Simulation summary

With DFT (LDA), we obtain for substitutional aluminum on the manganese site (AlMn) in a sheet of Bi$_{2}$MnTe$_{4}$ (1 in every 4 substituted) a work function of 4.47 eV. With AM05, we obtain for a Ni$_{3}$Mg$_{4}$(001) slab (space group C2/m) (10.7 Å thick film) a work function of 2.71 eV. With DFT-PBEsol, we obtain for the (001) face of vanadium dioxide(R) (4.2 Å thick film) a work function of 4.78 eV. Measurements on VO2 (P21/c) find a work function of 4.81 eV. With DFT-PBEsol, we obtain for a Ti$_{3}$SeS$_{2}$(010) slab (space group Cm) (8.2 Å thick film) a work function of 3.74 eV.